crystal, symmetry, functional, shear modulus [GPa], Young's modulus [GPa]
CsSc3RuRhSn, "I4/mmm, tetragonal", DFT (r2SCAN), 23, 57
RbTeOF5, P1, DFT (r2SCAN), 9, 22